Calculated properties

PBEsol predicts that Zn₂CdHgTeSe₃ [Cm] has an energy of mixing from Zn2CdHgSe4 and Zn2CdHgTe4 in the I-42m structure of 8.456 meV/atom.